Q: What does r²SCAN+rVV10 give for a C atom (in COS; bonded to O and S, and to C of the surface) of reacted COS (turned into C2H3OS (with CH3 from the slab, on Si)) on α-cristobalite SiO₂(101) slab terminated by 2.4 Me3SiO and 2.4 OH groups per nm² of surface (adsorbate coverage of 0.61 per nm²) (remark: one of several forms of this termination; other products may be lower)?
A: The bond length d(C-O) is 1.33 Å, the bond length d(C-S) is 1.64 Å, the C–C_surf bond length is 1.49 Å and the z coordinate relative to the highest non-hydrogen atom of the slab without adsorbate is 0.1 Å.

Task: estimate the harmonic transition-state theory on rev-vdW-DF2 result for (CH₃)₃CNH₂* → CH₃C(CH₂)(CH₃)NH₂* + H* on Ir(111) already carrying 2.9 × 10¹⁴ PF₃/cm² (periodic surface cell of 1.03 square nanometres) (remark: this method missed its lab check on clean surfaces' barriers; may be too fast, as any rise to the separated fragments isn't counted).
Answer: log₁₀ of the forward rate constant kf (s⁻¹) at 200 °C 4.4, log₁₀ of the forward rate constant kf (s⁻¹) at 300 °C 5.8 and log₁₀ of the forward rate constant kf (s⁻¹) at 400 °C 6.7